{"formula": "gaseous HfCl4(OMe2)", "case": "name: tetrachloro(dimethyl ether)hafnium", "xc": "ωB97X-D3(BJ)", "maximum Cl–Hf–O valence angle [°]": 177}